Simulation summary

We ran hybrid DFT (HSE06) on monoclinic NiP2 [No. 15] and found that its calculated least direct gap is 1.51 eV. Experimentally, NiP2 (C2/c) has an optical gap of 0.73 eV (300 K, direct).